- baddeleyite-type HfO₂, Lu–F complex (Lu_Hf–F_O), on the O site with 3 Hf neighbours at a mean 2.08 Å, net spin 0 μB at charge 0 and 1 μB at charge -1: DFT-r2SCAN (remark: depends on the cell's size; one charge would lose its carrier to a band; this method missed its lab check) charge-state transition level (0/-1) referenced to the VBM 4.79 eV, charge-state transition level (0/-1) under the CBM -0.21 eV